With r2SCAN on HSE06 geometries, we obtain for a zinc atom occupying a tin lattice site in cassiterite (tin dioxide) (charge +2, spin 2, about C2v symmetry, nucleus: Sn with 6 O at 2.02 to 2.19 Å, 3.72 Å from the atom with the most spin, mean of 4 alike) (remark: a lower, rearranged state exists; the isotropic part lacks core polarization) a Fermi contact term of the ¹¹⁹Sn hyperfine interaction of 39.1 MHz and an axial component b of the tin-119 hyperfine tensor (A∥ = A_iso + 2b) of 1.05 MHz.